Computed values

When YPd2F11 [No. 140] is calculated with r2SCAN, the CBM effective mass is 1.40 m_e.
When NaYSe2 [No. 166] is calculated with r²SCAN+rVV10, the CBM effective mass is 0.52 m_e.
When Li2SrSnS4 [No. 121] is calculated with r2SCAN, the CBM effective mass is 0.80 m_e.
We ran r2SCAN on Ca3Ga2Sn2SiO12 [No. 142] and found that its CBM effective mass is 0.38 m_e.
We ran r²SCAN+rVV10 on C12H5Cl2N5O7 [P-1] and found that its CBM effective mass is 8.50 m_e.
We ran r2SCAN on AgCu4F7 [No. 44] and found that its CBM effective mass is 8.80 m_e.
When SrFeN3 [No. 63] is calculated with r2SCAN, the CBM effective mass is 1.20 m_e.
When Cs2CaZn2O4 [No. 12] is calculated with r2SCAN, the CBM effective mass is 0.39 m_e.
We ran r²SCAN+rVV10 on Rb4Y3ScS8 [No. 166] and found that its CBM effective mass is 0.75 m_e.
We ran r²SCAN+rVV10 on TbH2I [R-3m] and found that its CBM effective mass is 1.20 m_e.
When Na4BiNp3S8 [No. 166] is calculated with r2SCAN, the CBM effective mass is 0.84 m_e.
When Li4PtRuO6 [No. 5] is calculated with r2SCAN, the CBM effective mass is 7.60 m_e.
We ran r²SCAN+U on Rh2O3(II)-type Cr2O3 and found that its CBM effective mass is 3.60 m_e.
We ran r2SCAN on K7SrBi2B15O30 [No. 155] and found that its CBM effective mass is 0.87 m_e.
We ran r2SCAN on CmClF2 [No. 63] and found that its CBM effective mass is 16.00 m_e.
We ran r2SCAN on ordered BaHf0.125Ti0.875O3 [No. 107] and found that its CBM effective mass is 0.75 m_e.
When CoSF [No. 10] is calculated with r2SCAN, the CBM effective mass is 1.30 m_e.
We ran r²SCAN+U on Ca2ErUO6 [No. 146] and found that its CBM effective mass is 6.50 m_e.
We ran r²SCAN+rVV10 on UHTe2 [No. 160] and found that its CBM effective mass is 3.30 m_e.
We ran r²SCAN+U+rVV10 on Fe4(C2O4)(PO4)2·2H2O [No. 14] and found that its CBM effective mass is 9.90 m_e.
When C14H18N2O5Zn [C2/c] is calculated with r²SCAN+rVV10, the CBM effective mass is 5.50 m_e.
When BiRhS [P213] is calculated with r2SCAN, the CBM effective mass is 0.86 m_e.
We ran r²SCAN+rVV10 on RbAgAl2Cl8 [No. 147] and found that its CBM effective mass is 0.48 m_e.
When Ba2SiSe4 [No. 11] is calculated with r²SCAN+rVV10, the CBM effective mass is 0.70 m_e.